Computed values

formula & space group & system & expt. & functional & remark & result \\
\hline
rhombohedral ordered Sc$_{0.8}$Ga$_{0.2}$N & #166 & neutral vacant gallium site, 40-atom simulation cell, with respect to the elemental phases & - & r2SCAN & doubtful: it includes the strain energy of another functional's geometry & formation energy 6.32 eV \\
monoclinic MgSnO$_{2}$ & #11 & neutral vacant oxygen site (next to 4 Sn), 32-atom simulation cell, with respect to the elemental phases & - & PBE+D3(BJ) & - & formation energy 4.14 eV \\
hexagonal YN & #194 & neutral vacant nitrogen site, nitrogen-rich, 48 atoms/cell & - & r2SCAN+D3(BJ)-ATM & - & formation energy 4.25 eV \\
trigonal Cd$_{2}$AsI & #156 & - & - & PBE+D3(BJ) & - & calculated band gap 0.00 eV \\
CaCu5-type LaNi$_{5}$ & - & - & - & PW91 & - & density of states within about 0.4 eV of the Fermi level 1.064 states/eV per atom; spin polarisation near the Fermi level -24.68 %; largest spin moment on one atom 0.295 μB \\
rock salt RbF & #225 & (001) surface, 14.4 Å thin film & - & PBEsol & doubtful: it includes the strain energy of another functional's geometry & surface energy 0.16 J/m² \\
layered hexagonal AlN & P63/mmc & (10-10) surface, 17.2 Å film & AlN (P63mc): ionisation energy = 9.5 eV (air-exposed epitaxial film, unchanged after sputter and anneal, synchrotron ARUPS) & PBE & - & ionization potential 4.52 eV \\
tetragonal CuAlGe$_{2}$P$_{4}$ & #82 & neutral phosphorus-on-aluminum antisite defect, 32-atom simulation cell, with respect to the elemental phases & - & PBE & - & formation energy 2.56 eV \\
H-LaBO$_{3}$ & #11 & (010) surface, 7.7 Å thin film & - & PBE & - & mean distance to the nearest neighbour 1.570 Å; distance between the film's outermost nuclei 7.081 Å; shortest distance between two atoms 1.363 Å \\
cubic diamond (C) & - & (111) surface, 18.6 Å film with H-terminated surfaces & - & LDA & - & ionization potential 3.70 eV \\
Pb2SSe & P4/mmm & (110) surface, 9.2 Å film & - & revPBE & - & ionization potential 4.32 eV \\
Al3GaH12 & R-3m & - & - & PBEsol & - & bulk modulus 33 GPa \\
orthorhombic FeCoNi$_{2}$ & #25 & (110) surface, 8.1 Å thin film & - & r2SCAN & doubtful: it includes the strain energy of another functional's geometry & surface energy 2.14 J/m² \\
orthorhombic ordered NiSi$_{0.5}$Ge$_{0.5}$ & #26 & (010) surface, 5.7 Å thin film & - & PET-OMat-S (machine-learned potential) & - & surface energy 1.79 J/m² \\
ordered ZrSe$_{0.5}$S$_{1.5}$ & - & isolated sheet & - & GFN1-xTB (tight binding) & - & mean electron effective mass 1.57 electron masses \\
monoclinic ordered BeCd$_{0.5}$Zn$_{0.5}$TeSe & #8 & - & - & revPBE+D3 & - & energy of mixing from Be2CdZnTe4 and Be2CdZnSe4 in the Cm structure 23.24 meV/atom \\
hexagonal ordered Ta$_{0.5}$Nb$_{0.5}$P & #187 & - & - & PBEsol & - & lattice constant a 3.284 Å; lattice constant c 6.648 Å \\
Sb4AsTe4Br & - & sheet & - & HSE06@PBE & - & calculated widest gap near the Fermi level 1.040 eV; calculated gap between filled and empty levels 1.040 eV \\
NbReSi & P-62m & (10-10) surface, 11.9 Å film & - & AM05 & - & work function 4.20 eV \\
monoclinic SiO$_{2}$ & #5 & arsenic atom occupying an oxygen lattice site (site 5 of 5), sublattice concentration 1/24 & undoped SiO2 (phase not stated): band gap = 9.0 eV (indirect) & HSE06 & doubtful & calculated widest gap near the Fermi level 2.578 eV \\
trigonal Ba$_{2}$Sr$_{3}$Ta$_{2}$Nb$_{2}$O$_{15}$ & #156 & - & - & SevenNet-l3i5+D3(BJ) (machine-learned potential) & - & bulk modulus 122 GPa \\
monoclinic LaAlO$_{3}$ & #12 & - & LaAlO3 (rhombohedral perovskite, R-3c): density = 6.51 g/cm³ & PBEsol & - & density 5.057 g/cm³; mean distance to the nearest neighbour 1.956 Å; lattice constant a 13.14 Å; lattice constant b 3.735 Å; lattice constant c 5.725 Å; β of the conventional cell 90.84 ° \\
rhombohedral ordered Mg$_{0.4}$Cd$_{0.4}$Hg$_{0.2}$Te & #160 & - & - & PBEsol & - & shear modulus (Hill average) 12.96 GPa; Young's modulus (Hill average) 35.04 GPa; elastic constant C11 61.31 GPa; elastic constant C12 31.24 GPa \\
rhombohedral ordered In$_{0.5}$Ga$_{0.5}$S$_{0.5}$Se$_{0.5}$ & #160 & isolated sheet, 2-layer slab & - & WC & - & calculated band gap 1.06 eV \\